adsorbate-free W(110), Ru atom (bonded to 4 C, and to 4 W of the surface) of intact adsorbed (benzene)(1,3-cyclohexadiene)ruthenium, coverage 0.88 per nm²
functional: RPBE ΔSCF on r²SCAN+rVV10 geometries
remark: not checked against measurements; partly dissociated, with a bond stretched by over 18%; less sure for a transition metal in a compound
core-level Ru 3d5/2 binding-energy shift (relative to Ru bonded to 10 C in gaseous Ru(C6H6)(chd), after adding the adsorbate-free surface's work function): -1.06 eV

Cl:Si0.5Ge0.5(100)-(2×1) with both atoms of every dimer singly Cl-terminated, Ru atom (in O3Ru; bonded to 3 O, and to Ge of the surface) of reacted RuO4 (split into O2Ru (on Ge and Si), O (on Ge and Si) and O (on Si)), coverage 0.82 per nm²
functional: PBEsol ΔSCF on r²SCAN+rVV10 geometries
remark: not checked against measurements; one random arrangement of the alloy; other products may be lower; less sure, as electrons probably drifted into a level that the hole pulls down; less sure for a transition metal in a compound
Ru 3d5/2 core-level shift with respect to Ru bound to 4 O atoms in gaseous RuO4: -7.91 eV